DFT results

Ti2AlN (P6_3/mmc, hexagonal), Cl at a vacancy trap on the N sublattice, Cl next to 6 Ti, including the vacancy's formation, Cl taken from Cl2 gas, removed N referred to the pure element / r2SCAN (remark: not checked against measurements) / solution energy E_sol excluding zero-point energy: 4.47 eV / ZPE-corrected solution energy: 4.53 eV
V2N (P-31m, trigonal), F at an interstitial site, most stable site, F next to 6 V and 8 N, F taken from HF with release of H2 / r2SCAN (remark: not checked against measurements) / solution energy E_sol excluding zero-point energy: 2.12 eV / ZPE-corrected solution energy: 2.06 eV
amorphous Y2O3, one triplet O2 molecule, at one cell's lowest site, centred 2.32 Å from the nearest atom of the undisturbed glass, closest contact O to O 2.40 Å / rev-vdW-DF2 on r2SCAN+rVV10 geometries (remark: not checked against measurements; a learned potential made the glass; bonds of the glass change; the search can miss sites where the gas takes an electron or reacts; the gas is partly an ion, which semilocal DFT favours; some of the gas's spin passes to the glass) / binding energy of the dissolved species in the host (free gas as zero, negative if bound): 0.49 eV
Co atom inserted into amorphous In2O3, charge +3, Fermi level at mid-gap, mean over cells' lowest sites / DD-PBE0 on r2SCAN geometries (remark: not checked against measurements; a learned potential made the glass) / incorporation energy relative to an isolated Co atom: -7.18 eV
Ge atom inserted into amorphous Ni60Nb40, relaxed from the largest voids, mean over sites / PBEsol on r2SCAN geometries (remark: not checked against measurements; a learned potential made the glass) / solution energy relative to bulk Ge: -0.39 eV / insertion energy at the transition state of the easiest hop, with respect to bulk Ge: 0.90 eV
an extra La atom in amorphous La2Si2O7, charge +2, Fermi level at mid-gap, mean over cells' lowest sites / DD-PBE0 on r2SCAN geometries (remark: not checked against measurements; a learned potential made the glass; charge or spin leaves the guest in some cells) / incorporation energy relative to an isolated La atom: -7.10 eV
Zn atom inserted into amorphous Si2N2O, charge +1, Fermi level at mid-gap, mean over cells' lowest sites / PBEsol on r2SCAN geometries (remark: not checked against measurements; a learned potential made the glass; the guest binds to a flaw of the glass in some cells) / solution energy relative to bulk Zn: 1.99 eV / incorporation energy relative to an isolated Zn atom: 0.40 eV
TiC (Fm-3m), Cl trapped at a vacancy of Ti, Cl next to 5 Ti and 6 C, host C displaced off the lattice sites, including the vacancy's formation, Cl taken from Cl2 gas, removed Ti referred to the pure element / r2SCAN+rVV10 on rescaled r2SCAN geometries (remark: not checked against measurements) / solution energy E_sol excluding zero-point energy: 5.92 eV / solution energy including r2SCAN zero-point energy: 5.97 eV
NbN (P-6m2, hexagonal), Bi substitutional on N / PBEsol on r2SCAN geometries (remark: not checked against measurements) / Bi impurity formation energy, referenced to bulk Bi and N2: 12.52 eV
Ti3SiC2 (P6_3/mmc, hexagonal), Cr at an interstitial site / RPBE on r2SCAN geometries (remark: not checked against measurements) / solution energy of Cr relative to bulk Cr: 1.88 eV
amorphous SiOₓ with x = 1.75 (modelled as Si40O70), one NH3 molecule, at one cell's lowest site, centred 2.29 Å from the nearest atom of the undisturbed glass, closest contact H to O 1.94 Å / r2SCAN+rVV10 (remark: not checked against measurements; the glass is a bond-switching model) / binding energy of the dissolved species in the host (free gas as zero, negative if bound): -0.65 eV / ΔZPE of dissolution: 0.17 eV
Ni2Al3 (P-3m1, trigonal), Cl at an interstitial site, most stable site, Cl next to 4 Al, host Ni displaced off the lattice sites, Cl taken from HCl with release of H2 / r2SCAN (remark: not checked against measurements; the lowest interstitial has a host atom off its site, which may take a high barrier to reach; in the undisturbed crystal it would dissolve less, bind to vacancies much more strongly and perhaps move faster) / solution energy E_sol excluding zero-point energy: 2.97 eV / ZPE-corrected solution energy: 2.96 eV
MoP (P-6m2), Bi on P's site, rich limits set by the pure elements or spontaneous vacancies, ignoring other compounds / optB86b-vdW on r2SCAN geometries (remark: not checked against measurements) / solution energy of Bi under Mo-rich conditions, relative to bulk Bi: 3.15 eV / solution energy of Bi under P-rich conditions, relative to bulk Bi: 4.52 eV
NbAl3 (I4/mmm, tetragonal), Na substitutional on Al, the lowest of the inequivalent sites, rich limits set by the pure elements or spontaneous vacancies, ignoring other compounds / RPBE on r2SCAN geometries (remark: not checked against measurements) / solution energy of Na under Nb-rich conditions, relative to bulk Na: 1.99 eV / solution energy of Na under Al-rich conditions, relative to bulk Na: 2.55 eV
TiTaN2 (I4_1/amd, tetragonal), Fe substitutional on Ta, an ordered alloy / optB86b-vdW on r2SCAN geometries (remark: not checked against measurements) / Fe impurity formation energy, referenced to bulk Fe and bulk Ta: 2.08 eV
Sn atom inserted into amorphous TiN, relaxed from the largest voids, mean over sites / r2SCAN (remark: not checked against measurements; a learned potential made the glass; the glass settled further at some sites; an estimate, as the glass settled further at some sites) / solution energy relative to bulk Sn: 2.12 eV
porous low-k organosilicate glass (SiCOH) with two methyl groups per three Si atoms (simulated as Si27C18O45H54), one NO molecule, at one cell's lowest site, centred 2.82 Å from the nearest atom of the undisturbed glass, closest contact N to H 2.67 Å / PBE0-D3(BJ) on r2SCAN+rVV10 geometries (remark: not checked against measurements; the glass is a bond-switching model; the search can miss sites where the gas takes an electron or reacts) / binding energy of the dissolved species in the host (free gas as zero, negative if bound): -0.21 eV
HfN (Fm-3m, cubic), C at a vacancy trap on the N sublattice, C next to 6 Hf, including the vacancy's formation, C taken from diamond, removed N referred to the pure element / RPBE on rescaled r2SCAN geometries (remark: not checked against measurements) / solution energy E_sol excluding zero-point energy: 0.55 eV
TiN (Fm-3m), Ir on Ti's site / PBEsol on r2SCAN geometries (remark: not checked against measurements) / Ir impurity formation energy, referenced to bulk Ir and bulk Ti: 6.64 eV
NbB2 (P6/mmm, hexagonal), In substitutional on Nb / r2SCAN (remark: not checked against measurements; the ideal crystal is unstable in this method) / In impurity formation energy, referenced to bulk In and bulk Nb: 5.42 eV
TiSi (Pnma, orthorhombic), Pd substitutional on Ti, rich limits set by the pure elements or spontaneous vacancies, ignoring other compounds / RPBE on r2SCAN geometries (remark: not checked against measurements) / solution energy of Pd under Ti-rich conditions, relative to bulk Pd: 1.73 eV / solution energy of Pd under Si-rich conditions, relative to bulk Pd: 0.25 eV
WSi2 (I4/mmm, tetragonal), Re substitutional on W / r2SCAN (remark: not checked against measurements; may not be converged with the cell's size) / Re impurity formation energy, referenced to bulk Re and bulk W: 0.00 eV
NiSi2 (Fm-3m, cubic), Bi substitutional on Si / r2SCAN (remark: not checked against measurements) / Bi impurity formation energy, referenced to bulk Bi and bulk Si: 3.23 eV
TiAlN2 (I4_1/amd, tetragonal), Cl at an interstitial site, most stable site, Cl taken from Cl2 gas / r2SCAN+rVV10 on rescaled r2SCAN geometries (remark: not checked against measurements; the small cell strains the interstitial, raising its energy) / solution energy E_sol excluding zero-point energy: 7.41 eV / solution energy including r2SCAN zero-point energy: 7.45 eV
amorphous In2O3, one H2 molecule, at one cell's lowest site, centred 2.22 Å from the nearest atom of the undisturbed glass, closest contact H to O 2.10 Å / r2SCAN+rVV10 (remark: not checked against measurements; a learned potential made the glass; for the intact gas, which may also react with the glass) / binding energy of the dissolved species in the host (free gas as zero, negative if bound): 0.54 eV / ΔZPE of dissolution: 0.17 eV
Ni3Si (Pm-3m), Cr on Si's site / PBEsol on r2SCAN geometries (remark: not checked against measurements) / Cr impurity formation energy, referenced to bulk Cr and bulk Si: 2.44 eV
Mo2N (I41/amd), Os on Mo's site / r2SCAN (remark: not checked against measurements; the host's order may not be its lowest; the perfect host can distort, which makes this less sure; the ideal crystal is unstable in this method; may not be converged with the cell's size) / Os impurity formation energy, referenced to bulk Os and bulk Mo: 1.21 eV
As2Se3 in non-crystalline form, one Ar atom, at one cell's lowest site, centred 2.69 Å from the nearest atom of the undisturbed glass, closest contact Ar to Se 3.35 Å / r2SCAN on r2SCAN+rVV10 geometries (remark: not checked against measurements; a learned potential made the glass) / binding energy of the dissolved species in the host (free gas as zero, negative if bound): 0.25 eV
VN (P-6m2, hexagonal), Mg substitutional on vanadium, rich limits set by the pure elements or spontaneous vacancies, ignoring other compounds / PBEsol on r2SCAN geometries (remark: not checked against measurements; a structure wasn't relaxed in its final electronic state) / solution energy of Mg under V-rich conditions, relative to bulk Mg: 3.38 eV / solution energy of Mg under N-rich conditions, relative to bulk Mg: 0.62 eV
AuAl2 (Fm-3m), Ir on Al's site / optB86b-vdW on r2SCAN geometries (remark: not checked against measurements) / Ir impurity formation energy, referenced to bulk Ir and bulk Al: 1.61 eV
Ta4N3 (I4/mmm, tetragonal), Zn substitutional on Ta, vacancy-ordered rock-salt structure, the lowest of the inequivalent sites / r2SCAN (remark: not checked against measurements; the ideal crystal is unstable in this method) / Zn impurity formation energy, referenced to bulk Zn and bulk Ta: 1.66 eV
TiSi2 (Fddd, orthorhombic), P at an interstitial site, most stable site, P taken from PH3 with release of H2 / r2SCAN+rVV10 on rescaled r2SCAN geometries (remark: not checked against measurements; the lowest interstitial has a host atom off its site, which may take a high barrier to reach; in the undisturbed crystal it would dissolve less, bind to vacancies more strongly and perhaps move faster) / solution energy E_sol excluding zero-point energy: 1.87 eV / solution energy including r2SCAN zero-point energy: 1.68 eV